First-principles data

PBE run on CoTaW (space group P3m1, trigonal), using the TaWMo cell parameters finished: mean nearest-neighbour distance = 2.661 Å, avg. NN distance at the Co site (12 neighbors) = 2.856 Å
r2SCAN+rVV10 run on HfO₃Sn (space group R3̄, rhombohedral), +3% (0001) biaxial strain, out-of-plane dimension fixed finished: mean nearest-neighbour distance = 2.111 Å, shortest Sn–neighbor distance in the first coordination shell = 2.189 Å, largest Sn–ligand distance in the first coordination shell = 2.189 Å
PBEsol run on MoS₃SeV, 2D slab finished: mean nearest-neighbour distance = 2.361 Å, z_max − z_min of the atomic positions = 3.189 Å, unit-cell parameter a = 3.172 Å, cell length b = 5.503 Å, avg. NN distance at the V site (6 neighbors) = 2.376 Å
PBEsol run on Ba3IrMn2O9 (space group R3m), -4.5% biaxial strain in the (0001) plane, other dimensions held finished: mean nearest-neighbour distance = 2.049 Å, shortest Ba–neighbor distance in the first coordination shell = 2.685 Å, largest Ba–ligand distance in the first coordination shell = 3.437 Å